DFT results

LAK on r²SCAN geometries predicts that a Ga atom (bonded to 4 O; 3.99 Å from the defect) at an O vacancy (charge +2; the missing O was bonded to 2 In and 1 Ga; nearest metals In at 2.3 Å, Ga at 2.9 Å, In at 3.0 Å, Ga at 3.7 Å and Ga at 3.8 Å) in am-InGaZnO4 (remark: such values missed their lab check; a learned potential made the glass) has a ⁷¹Ga quadrupolar coupling constant C_Q of -15.5 MHz.

r2SCAN gives a Ga atom (bonded to 4 O at 1.82 to 1.88 Å) in am-Ga2O3 (pristine, quenched model 3) (remark: such values missed their lab check; a learned potential made the glass) a ⁷¹Ga quadrupolar coupling constant C_Q of 23.5 MHz and an asymmetry parameter η of the electric field gradient tensor of 0.10.